1. MnZnSn4 intermetallic [I4/mcm]: r²SCAN Sn 5p orbital occupancy per atom 2.7, Sn 5p-band center vs. EF (occupied states) -3.38 eV
2. Sb1 Te2 Y3 [Immm]: r2SCAN+rVV10 reflectance at 450 nm 27 %, reflectance at 550 nm 22 %, reflectance at 633 nm 18 %, reflectance at 650 nm 18 %
3. C4H5O3F3 [P-1]: r2SCAN+rVV10 energy offset between the first and second valence bands 0.16 eV
4. wurtzite beryllium selenide: GW (G0W0 from r2SCAN) calculated E_gap 4.8 eV; vs experiment: BeSe (F-43m): band gap 4.2 eV
5. La2Au4Al3 intermetallic [Cmce]: r²SCAN La 5d orbital occupancy per atom 2.3, La 5d-band center vs. EF (occupied states) -2.70 eV, La 4f orbital occupancy per atom 0.2, La 4f-band center vs. EF (occupied states) -2.34 eV, Au 5d orbital occupancy per atom 9.5, Au 5d-band center vs. EF (occupied states) -5.31 eV
6. titanium tantalum gold carbide Ti4Ta2Au3C3 [C2/c]: r²SCAN g(EF) 0.42 per eV per atom
7. CaMg2Ag2Sn2 intermetallic [R-3m]: r²SCAN formation energy -0.3 eV/atom
8. Ba6AuIn2 intermetallic [P21/c]: r²SCAN magnetization 0.028 T, P(EF) -79 %
9. ZnAu2F8 [P4/mcc]: r2SCAN shifted to the HSE06 gap direct absorption edge (α = 1 μm⁻¹) 4.32 eV, calculated absorption onset energy minus bandgap 0.58 eV, direct absorption edge (α = 10 μm⁻¹) 5.95 eV, coefficient of direct absorption for 589 nm light 0.00 per μm, ideal solar cell efficiency for a 0.5 μm thick absorber with direct absorption only 0.0 %
10. CaAu2ZnGa2 intermetallic [P-3m1]: r²SCAN average atomic basin volume of calcium from Bader analysis 14.4 Å^3, average atomic basin volume of gold from Bader analysis 26.5 Å^3, average atomic basin volume of zinc from Bader analysis 13.6 Å^3, average atomic basin volume of gallium from Bader analysis 17.8 Å^3
11. (NH4)2FeF5·H2O [Pbcn]: r2SCAN+U+rVV10 N-site Vzz 0.45 ×10²¹ V/m², ηQ(N) 1, unsigned quadrupole coupling constant (QCC) of N 0.221 MHz, N NQR frequency ν_NQR (highest line) 0.221 MHz, Fe-site Vzz -2.07 ×10²¹ V/m², ηQ(Fe) 0.69
12. As1 Si1 Zr4 [P4/mcc]: r²SCAN formation energy -0.9 eV/atom
13. Ca4Tl3Sn intermetallic [P4/mmm], 119Sn Mössbauer spectrum: r²SCAN Sn Mössbauer shift δ (w.r.t. CaSnO3 or SnO2) 2.26 mm/s, electric quadrupole splitting at the tin nucleus 0.39 mm/s, Sn-site Vzz -4.74 ×10²¹ V/m², ηQ(Sn) 0.00
14. RbAcCr2O8 [P-3m1]: r²SCAN distance to the convex hull 20 meV/atom, E_coh 5.22 eV/atom, crystallographic density Dx 3.67 g/cm3, formation energy with SOC -2.385 eV/atom
15. sodium silver antimonide Na2AgSb [Cmcm]: r2SCAN+rVV10 average QTAIM charge of Na 0.81 e, average QTAIM charge of Ag -0.37 e, average QTAIM charge of Sb -1.26 e
16. Br1 Cl1 Er1 H1 [P-3m1]: HSE06 (remark: 4f levels left out) calculated E_gap 5.0 eV